DFT results

Hf₂Au (P6₃/mmc), (101̄0) surface plane | r2SCAN meta-GGA | work function Φ: 4.2 eV
Ge₃Se₅F₂ (P2₁) | optB86b-vdW | theoretical density: 4.35 g/cm3 | energy relative to the most stable decomposition products: 27 meV per atom
kotoite-type Cd₃(BO₃)₂ | r2SCAN meta-GGA | shear elastic modulus: 42 GPa | elastic modulus: 113 GPa
HfTa2Nb2W12Os2 (R-3m), (0001) surface | r2SCAN meta-GGA | surface energy σ: 3.0 J/m2
Zn2Be3Si5N10 (I-4) | r2SCAN meta-GGA | electronic dielectric permittivity ε_el (r2SCAN meta-GGA): 4.55
Y₇In₃O₂ (Cmmm) | r2SCAN meta-GGA | magnetic moment: 0.0 Bohr magnetons per atom
SrLaAlGeO6 (P4/nmm) | r2SCAN meta-GGA | ΔE_f: -3.1 eV atom⁻¹
Sc₂Co₃Al (P6₃/mmc), (101̄0) surface plane | r2SCAN meta-GGA | work function Φ: 3.5 eV